PrNdW2N6 in Pc; r2SCANh, of the electrons alone, at long wavelengths; birefringence Δn 0.329; refractive index (RI) 3.223
ZnBeGe2N4 in I-4; r2SCAN, of the electrons alone, at long wavelengths; birefringence Δn 0.030; refractive index (RI) 2.300